Computed values

| Compound | Space group | System | Method | Remark | Result |
|---|---|---|---|---|---|
| Eu₂Zn₇Al | P4̄m2, #115 | - | AM05+U | doubtful | density of states N(E) averaged over approximately EF ± 0.2 eV 0.563 states/eV per atom; spin polarization P close to the Fermi level 2.83 % |
| ordered Ta₀.₅Nb₀.₅W₃ | P4/mmm, #123 | under biaxial strain of +2% in the (001) plane | DFT-PBEsol | doubtful: the k-mesh, or the interpolation on it, may be too coarse | density of states N(E) averaged over approximately EF ± 0.2 eV 0.368 states/eV per atom |
| Ca5Ga4Sn | P4/mmm | - | DFT-PBEsol | - | density of states N(E) averaged over approximately EF ± 0.2 eV 0.423 states/eV per atom |
| La₂MnAlSe₆ | Fm3̄m, #225 | - | DFT-r2SCAN | - | density of states N(E) averaged over approximately EF ± 0.2 eV 0.221 states/eV per atom; spin polarization P close to the Fermi level 75.60 %; max. atomic spin moment ms 3.829 μB |
| In₃GaBP₅ | R3m, #160 | - | DFT-PBEsol | - | density of states N(E) averaged over approximately EF ± 0.2 eV 0.033 states/eV per atom |
| NbV₂P | Cmcm, #63 | - | optPBE-vdW | - | density of states N(E) averaged over approximately EF ± 0.2 eV 0.615 states/eV per atom |
| Ba2CuO3 | Immm | - | MS2 | - | density of states N(E) averaged over approximately EF ± 0.2 eV 0.114 states/eV per atom |
| InAs | P6₃/mmc, #194 | - | DFT-r2SCAN | - | density of states N(E) averaged over approximately EF ± 0.2 eV 0.355 states/eV per atom; ⟨vF⟩ 7.056 10⁵ m/s |
| Au₂CuSn₄ | C2/m, #12 | at 0.5 GPa | DFT-r2SCAN | - | density of states N(E) averaged over approximately EF ± 0.2 eV 0.318 states/eV per atom |
| Gd₂CuO₄ | I4/mmm, #139 | - | DFT-r2SCAN | - | density of states N(E) averaged over approximately EF ± 0.2 eV 0.098 states/eV per atom; spin polarization P close to the Fermi level -3.82 %; max. atomic spin moment ms 6.746 μB |
| Ce2O2Cl5 | Cmmm | -2.25% biaxial strain in the (010) plane, other dimensions held | MS0 | - | density of states N(E) averaged over approximately EF ± 0.2 eV 0.601 states/eV per atom; strain energy per atom 14.24 meV atom⁻¹; mean in-plane stress (negative in compression) -3.798 GPa |
| B2 TiPt | Pm-3m | - | WC | - | density of states N(E) averaged over approximately EF ± 0.2 eV 1.396 states/eV per atom; ⟨vF⟩ 3.962 10⁵ m/s |
| δ-Pd₂Al₃ | P3̄m1, #164 | - | WC | - | density of states N(E) averaged over approximately EF ± 0.2 eV 0.233 states/eV per atom |
| anti-CdI2-type Ti₂O | P3̄m1, #164 | uniaxial strain ∥ [11̄00]: -1% | DFT-r2SCAN | - | density of states N(E) averaged over approximately EF ± 0.2 eV 0.326 states/eV per atom; ⟨vF⟩ 4.207 10⁵ m/s; strain energy per atom 1.261 meV atom⁻¹; tension-positive uniaxial stress -2.976 GPa |
| Ta3CrW2C3 | P3m1 | on the lattice of Ta3NbW2C3 | SCAN | - | density of states N(E) averaged over approximately EF ± 0.2 eV 0.399 states/eV per atom |
| YMnCuP₂ | I4̄m2, #119 | - | vdW-DF | not the ground state | density of states N(E) averaged over approximately EF ± 0.2 eV 0.541 states/eV per atom; spin polarization P close to the Fermi level -34.65 %; max. atomic spin moment ms 1.714 μB |
| CoAu₂AgIn₂ | R3m, #160 | - | r2SCAN+rVV10 | - | density of states N(E) averaged over approximately EF ± 0.2 eV 0.453 states/eV per atom; spin polarization P close to the Fermi level -17.30 %; max. atomic spin moment ms 2.226 μB |
| Ba₅In | P4/mmm, #123 | +2% strain along [100], no Poisson relaxation | DFT (LDA) | - | density of states N(E) averaged over approximately EF ± 0.2 eV 1.280 states/eV per atom |
| Ti3TeSe | Cmcm | on the lattice of V3TeSe | r2SCAN+D3(BJ) | doubtful | density of states N(E) averaged over approximately EF ± 0.2 eV 0.484 states/eV per atom |
| Ta₄VPd | Amm2, #38 | +3% strain along [100], no Poisson relaxation | SOGGA | - | density of states N(E) averaged over approximately EF ± 0.2 eV 0.970 states/eV per atom; strain energy per atom 12.65 meV atom⁻¹; tension-positive uniaxial stress 8.128 GPa |
| Ti₄WCu₃ | P4/mmm, #123 | - | DFT (LDA) | - | density of states N(E) averaged over approximately EF ± 0.2 eV 1.195 states/eV per atom; spin polarization P close to the Fermi level -0.02 %; max. atomic spin moment ms 0.525 μB |
| ScGe₂ | Cmcm, #63 | +1.12% shear deformation between [100] and [001] | DFT-r2SCAN | - | density of states N(E) averaged over approximately EF ± 0.2 eV 0.377 states/eV per atom; strain energy per atom 0.623 meV atom⁻¹; τ_shear 0.965 GPa |
| LaFeSi | P4/nmm, #129 | under biaxial strain of +3% in the (100) plane, other dimensions fixed | MN15-L | - | density of states N(E) averaged over approximately EF ± 0.2 eV 0.946 states/eV per atom |
| MoW₂Se₃Te₃ | P3m1, #156 | - | r2SCAN-L | - | density of states N(E) averaged over approximately EF ± 0.2 eV 0.372 states/eV per atom |